First-principles data

crystal	symmetry	functional	mean atomic volume [Å^3/atom]
Al₂LuLaO₆	P3̄m1, trigonal	r²SCAN	12
AlNi₆Ge	P4/mmm, tetragonal	SevenNet-l3i5 (machine-learned potential)	11